Computed values

| Formula | System | Theory | Remark | Fluorine-carbon distance in the transition-state geometry, for the bond that breaks [Å] | Lower limit of the imaginary vibrational frequency at the transition state [cm⁻¹] |
|---|---|---|---|---|---|
| clean (111) surface of gold | etch step CH3F(g) → CH3 (on 1 Au) + F (on 2 Au) (CH3F breaking its C-F bond), surface area of 1.16 nm² per cell | r2SCAN+rVV10 | a structure isn't fully relaxed | 2.02 | 530 |
| adsorbate-free Si(111) 2×2 reconstruction with adatoms and rest atoms | etch step CHF3(g) → CF2 (on 2 Si) + F (on 1 Si) + H (on 1 Si), with the surface's Si-Si parted (CHF3 breaking its C-F bond), surface area of 1.54 nm² per cell | r2SCAN+rVV10 | - | 1.84 | 356 |